DFT results

an O vacancy with added 2 F near the interface of amorphous SiO2 on amorphous InGaZnO4 (model 2), 1.2 Å into the amorphous InGaZnO4 from interface 1 by HSE06 hybrid DFT (remark: one site in one model; the defect moves or rebonds away from this site; a nearby site is lower; a lower structure may be missing; not checked against measurements) => binding energy (positive if bound) relative to 2 separate atoms of interstitial F 7.0 Å into the amorphous InGaZnO4, Fermi level at the VBM of amorphous InGaZnO4 -4.12 eV, binding energy (positive if bound) relative to 2 separate atoms of interstitial F 7.0 Å into the amorphous InGaZnO4, Fermi level at mid-gap of amorphous InGaZnO4 2.04 eV, binding energy of 2 F atoms relative to separate interstitials 7.0 Å into amorphous InGaZnO4 (positive if bound), Fermi level at the amorphous InGaZnO4 conduction-band edge 2.04 eV